Simulation summary

According to DFT (r2SCAN), Ta2V3Al [R-3m] has a theoretical band gap with spin-orbit coupling of 0.00 eV.